## ZnK3H5 (I4/mcm, #140)
r2SCAN results
Bader charge of H: -0.60 e

## PdBaH3 (Pm-3m, #221)
r2SCAN results
Bader charge of H: -0.39 e

## IrMg2H5 (P4/nmm, #129)
r2SCAN results
Bader charge of H: -0.43 e

## Cs2RuH6Te (Imm2)
r2SCAN results
Bader charge of H: -0.25 e

## perovskite NiLiH3
r2SCAN results
Bader charge of H: -0.38 e